Simulation summary

With SCAN0, we obtain for a platinum substitutional on aluminum (PtAl) in 2H delafossite silver aluminum oxide (12.5% Pt substitution) (remark: doubtful) a net spin magnetization integrated over the cell of 0.500 μB and a maximum site-projected spin moment of 0.268 μB.